r2SCAN run on ZnAl3SiN5 (Cm) (remark: without LO-TO splitting) finished: highest optical phonon frequency at Γ = 961 cm-1
r2SCAN run on Sc6ZrTe9 (P-31m), wavelength: 633, thickness: 10 finished: lowest plasma energy ħω_p over all polarisations = 2.81 eV, ratio of the second-largest to the largest principal plasma energy = 0.85, spectral reflectance at 633 nm = 26 %, plasmonic figure of merit −ε′/ε″ at 633 nm = 0.00, CIE 1976 lightness (L*) = 61, red–green coordinate a* = -3
rev-vdW-DF2 run on SnSe (R-3m, rhombohedral) finished: net spin moment = 0.00 μB/atom
r2SCAN+U run on SrPbCu4O4 (P21/c) finished: net spin moment = 0.00 μB/atom